{"formula": "Fe₂Co₃NiCuTe", "sg": "R3̄m", "xc": "DFT-r2SCAN", "G [GPa]": 29, "Young's modulus [GPa]": 76}
{"formula": "CuFeO3", "sg": "Pnma", "xc": "r²SCAN+U", "G [GPa]": 68, "Young's modulus [GPa]": 181}
{"formula": "Li6MgTe4", "sg": "P42/nmc", "xc": "DFT-r2SCAN", "G [GPa]": 16, "Young's modulus [GPa]": 40}
{"formula": "calcium lead tin oxide Ca₃PbSn₄O₁₂", "sg": "Pm", "xc": "DFT-r2SCAN", "G [GPa]": 85, "Young's modulus [GPa]": 217}
{"formula": "Ca₅Cu₂Ga₂As₄S₂", "sg": "R3̄m", "xc": "r²SCAN+rVV10", "G [GPa]": 47, "Young's modulus [GPa]": 114}
{"formula": "Ti₄TaC₃N₂", "sg": "I4/mmm", "xc": "DFT-r2SCAN", "G [GPa]": 216, "Young's modulus [GPa]": 520}
{"formula": "FeNi6Si", "sg": "P4/mmm", "xc": "DFT-r2SCAN", "G [GPa]": 108, "Young's modulus [GPa]": 280}
{"formula": "KLiY2Ge2S6", "sg": "P-1", "xc": "r²SCAN+rVV10", "G [GPa]": 17, "Young's modulus [GPa]": 42}
{"formula": "CsAg2I3", "sg": "P-4m2", "xc": "r²SCAN+rVV10", "G [GPa]": 6, "Young's modulus [GPa]": 17}
{"formula": "magnesium gold hafnium oxide MgAu₂HfO₄", "sg": "Pbcm", "xc": "DFT-r2SCAN", "G [GPa]": 43, "Young's modulus [GPa]": 116}
{"formula": "FrLi₂Al₆Sb₃Te₆", "sg": "P4̄m2", "xc": "r²SCAN+D4", "G [GPa]": 19, "Young's modulus [GPa]": 48}
{"formula": "KSc₄SbAs₂Te₂", "sg": "R3̄m", "xc": "DFT-r2SCAN", "G [GPa]": 35, "Young's modulus [GPa]": 86}
{"formula": "iron gallium silicide Fe₂Ga₅Si", "sg": "Pnnm", "xc": "DFT-r2SCAN", "G [GPa]": 71, "Young's modulus [GPa]": 179}
{"formula": "BaSiBO4F", "sg": "P21/c", "xc": "DFT-r2SCAN", "G [GPa]": 30, "Young's modulus [GPa]": 80}
{"formula": "Ba3O(TeO3)2", "sg": "P2/c", "xc": "DFT-r2SCAN", "G [GPa]": 21, "Young's modulus [GPa]": 54}
{"formula": "CuUVO6", "sg": "P21/c", "xc": "DFT-r2SCAN", "G [GPa]": 18, "Young's modulus [GPa]": 48}
{"formula": "Mg₂ScO₂(BO₃)", "sg": "Pbam", "xc": "DFT-r2SCAN", "G [GPa]": 79, "Young's modulus [GPa]": 203}
{"formula": "thallium yttrium tungsten oxide TlYW₂O₈", "sg": "C2/c", "xc": "r²SCAN+rVV10", "G [GPa]": 49, "Young's modulus [GPa]": 130}
{"formula": "Sr2ThGe4O12", "sg": "P4/nbm", "xc": "DFT-r2SCAN", "G [GPa]": 52, "Young's modulus [GPa]": 135}
{"formula": "BaV₂TeO₈", "sg": "P2₁/c", "xc": "DFT-r2SCAN", "G [GPa]": 21, "Young's modulus [GPa]": 55}
{"formula": "Ta₄W₁₈AsP", "sg": "P4mm", "xc": "DFT-r2SCAN", "G [GPa]": 143, "Young's modulus [GPa]": 364}
{"formula": "Li₇AsO₂", "sg": "Fd3̄m", "xc": "DFT-r2SCAN", "G [GPa]": 37, "Young's modulus [GPa]": 92}
{"formula": "calcium copper magnesium nitride Ca₃Cu₄MgN₄", "sg": "P4̄m2", "xc": "DFT-r2SCAN", "G [GPa]": 56, "Young's modulus [GPa]": 143}
{"formula": "Na2LiBa4AgTe4F4", "sg": "P-4m2", "xc": "r²SCAN+rVV10", "G [GPa]": 21, "Young's modulus [GPa]": 54}